Computed values

formula	case	functional	remark	result
SiMe3(NMe2) adsorbed on fluorinated α-Al2O3(1-102), with 8.2 terminal F and 8.2 bridging F per nm²	coverage 0.82 per nm², intact	r2SCAN+rVV10	the surface is metastable, as it has a lower form; a bond of the surface opens	shortest bond from adsorbate N to surface Al 1.89 Å; largest change in Si-N bond length on adsorption 0.151 Å; largest change in C-N bond length on adsorption 0.064 Å; largest change in Si-C bond length on adsorption -0.020 Å
Me-amd adsorbed on Al/Cu-terminated η2-CuAl(001) (axes b < c < a)	Me-amd: N,N'-dimethylacetamidinate	rev-vdW-DF2	-	shortest bond from adsorbate N to surface Al 1.95 Å; longest C-N bond length within the adsorbate 1.47 Å; C-C bond length within the adsorbate 1.51 Å